Calculated properties

We ran r2SCAN on Au interstitial at the Lomer dislocation in cubic silicon in Fd-3m, no. 227 (Burgers vector 1/2⟨110⟩, line along ⟨110⟩, glide plane (001), core structure: 5/7 ring, one defect per 15.4 Å of line) (remark: this method missed its lab check; the crystal between the cell's cores is strongly sheared) and found that its binding energy to the dislocation (positive if they attract, Fermi level 0.21 eV above the valence band) is 1.86 eV and its binding energy to the dislocation (positive if they attract, Fermi level 0.54 eV above the valence band) is 2.15 eV.
When an O atom (bonded to 1 Ga and 2 Zn; 3.91 Å from the defect) at interstitial H (charge -1; as a hydroxyl; nearest metals Ga at 2.5 Å, Zn at 2.5 Å, Zn at 2.5 Å, Zn at 2.6 Å and Ga at 2.7 Å) in a-GaZnO (Ga:Zn = 2:1) is calculated with r2SCAN (remark: such values missed their lab check; a learned potential made the glass; metals trap two of the electrons; includes a lasting rearrangement of the glass; the sign means little, as η is near 1), the quadrupole coupling C_Q of ¹⁷O is 4.43 MHz and the field-gradient asymmetry η is 0.96.
When boron on the selenium site (B<sub>Se</sub>) in orthorhombic GeAsSe in Pnna, no. 52 (atoms exchanged with reservoirs of the pure elements) is calculated with HSE06 (remark: not checked against measurements), the most stable charge with Fermi level in mid gap is 1 e and the formation energy with Fermi level at valence band top (charge +1) is 1.91 eV.
We ran HSE06 on r²SCAN geometries on an O atom (bonded to 1 In, 1 Ga and 1 Zn at 1.82 to 2.02 Å) in amorphous 1:1:2 indium-gallium-zinc oxide (defect-free, melt-quenched sample 7) (remark: such values missed their lab check; a learned potential made the glass) and found that its quadrupole coupling C_Q of ¹⁷O is 5.72 MHz.
When magnesium on the zinc site paired with tin on the zinc site (Mg<sub>Zn</sub>–Sn<sub>Zn</sub>) in zincite (zinc oxide) (charge +1, spin 1/2, about Cs symmetry, nucleus: Zn with 4 O at 1.94 to 2.04 Å, 3.31 Å from the atom with the most spin, mean of 2 alike) is calculated with HSE06 (remark: probably depends on the cell's size; the isotropic part lacks core polarization), the principal ⁶⁷Zn hyperfine value (smallest in size) is 18.0 MHz, the principal ⁶⁷Zn hyperfine value (middle in size) is 18.1 MHz and the principal ⁶⁷Zn hyperfine value (largest in size) is 18.8 MHz.
When the aqueous SiH(GeH<sub>3</sub>)<sub>2</sub>-OH + HF + H<sub>3</sub>O⁺ reaction (Si–O cleavage, SiGe cluster model) (1 M pre-complexed etchant, +3 explicit H2O, associative route) is calculated with LC-ωPBE-D3(BJ)/SMD//B3LYP-D4 (remark: this method missed its lab check), the Gibbs energy barrier at 25 °C (largest rise from the reactants or any minimum reached first) is 44.1 kJ/mol and the log10 of the Eyring rate per bond in s⁻¹ (25 °C, 1 mol/L of preassociated etchant) is 5.1.
When NbCl<sub>5</sub>* → NbCl<sub>4</sub>* + Cl* on the Si-terminated NbSi<sub>2</sub>(10-12) surface with 3.3 N(CH<sub>3</sub>)<sub>2</sub>/nm² preadsorbed (surface cell area 1.53 nm²) is calculated with RPBE//rev-vdW-DF2 (remark: the layer rearranges into a higher form than its reference, and a lower one may exist; the saddle has no imaginary mode on a rigid slab; the surface itself rearranges; the search may have missed a lower arrangement of the layer; the reactant is unbound in this method, so this means little), the activation barrier from the adsorbed reactant is 0.23 eV.
We ran rev-vdW-DF2 on the band of the O-H stretch of OH bonded to Ga and Si (one mode per cell) at the reacting site after the step Ga-O-H* + HfCl4 → Ga-O-HfCl3* + HCl (earlier: GaMe3 binds at O-H and loses Me as CH4, then H2O replaces the grafted group's Me with OH, releasing CH4 (twice)) on hydroxylated α-cristobalite SiO<sub>2</sub>(101) (single silanols, 4.9 OH/nm²) (cell area 1.6 nm²) (remark: the product may have lower forms) and found that its mean length of the stretching bonds is 0.978 Å.
When a Zn atom (bonded to 4 O at 1.92 to 2.03 Å) in amorphous 2:1:3 indium-gallium-zinc oxide (defect-free, melt-quenched sample 7) is calculated with HSE06 on r²SCAN geometries (remark: such values missed their lab check; a learned potential made the glass), the quadrupole coupling C_Q of ⁶⁷Zn is 24.6 MHz.
When a boron-on-nitrogen antisite paired with a boron-on-nitrogen antisite (B<sub>N</sub>–B<sub>N</sub>) in h-boron nitride (at the measured lattice, charge -1, spin 1/2, about Cs symmetry, nucleus: N with 3 B at 1.46 to 1.51 Å, 2.74 Å from the atom with the most spin, mean of 2 alike) is calculated with PBEsol on HSE06 geometries, the isotropic ¹⁴N hyperfine coupling a is 0.00 MHz, the axial ¹⁴N hyperfine coupling b (A∥ = a + 2b) is 0.51 MHz, the quadrupole coupling eQVzz/h of ¹⁴N is 0.00 MHz and the net spin on the atom (in its Voronoi cell) is 0.010 electrons.
When a single adsorbed silver atom on (100)-oriented copper strained 3% in biaxial tension is calculated with transition-state theory on r²SCAN+rVV10 (remark: not checked against measurements), the rate per path of hopping in the easiest direction (25 °C) is 16000 s⁻¹, the rate per path of hopping in the easiest direction (100 °C) is 700000 s⁻¹, the rate per path of hopping in the easiest direction (250 °C) is 5.3e+07 s⁻¹ and the rate per path of hopping in the easiest direction (400 °C) is 5.8e+08 s⁻¹.
When a surface O atom (bonded to Ir, and to C and Ir of the adsorbate; 0.8 Å above the adsorbate-free surface's top heavy atom) beside intact adsorbed (1,3-cyclohexadiene)(methylcyclopentadienyl)iridium on Ir(111) surface with a 1/4 ML (2×2) oxygen overlayer in fcc hollow sites (coverage = 0.98/nm2) is calculated with r²SCAN ΔSCF on r²SCAN+rVV10 geometries (remark: its lab check passed, but had no case like this; partly dissociated, with a bond stretched by over 18%; a bond of the surface opens), the core-level O 1s binding energy (from the Fermi level, calibrated to one measured line) is 530.59 eV.